compound	case	functional	remark	Fermi level above the 4H-SiC VBM at which charge states +2 and +1 have equal formation energy [eV]	Fermi level above the 4H-SiC VBM at which charge states +1 and 0 have equal formation energy [eV]
O vacancy with added H and OH near the interface of SiO2 on the polar faces of 4H-SiC	0.9 Å deep in amorphous SiO$_2$ measured from interface 1, SiO$_2$ on the (0001) Si face of 4H-SiC	HSE06	one site in one model; a lower structure may be missing; this method missed its lab check	1.01	2.13